PtNi5TaTe2 (space group C2/m), (100) face
functional: DFT-r2SCAN
adsorption energy of whole H2O in r2SCAN: -0.16 eV

Sn2Zn7MgPb2O8 (space group P1), (001) face
functional: DFT-r2SCAN
adsorption energy of whole H2O in r2SCAN: -1.13 eV